First-principles data

| crystal | system | method | remark | Hf 4f7/2 CLS relative to the substrate component [eV] |
|---|---|---|---|---|
| amorphous HfO2 with 6.7 F per nm² | surface Hf atom (bonded to 5 O and F, and to Ru of the adsorbate; 3.3 Å below the adsorbate-free surface's top heavy atom) beside intact adsorbed RuCp2, coverage 0.84 per nm² | PBEsol ΔSCF on r2SCAN+rVV10 geometries | its lab check passed, but had no case like this; one small patch, and a learned potential made the glass; the surface is metastable, as it has a lower form; less sure for a transition metal in a compound | 0.64 |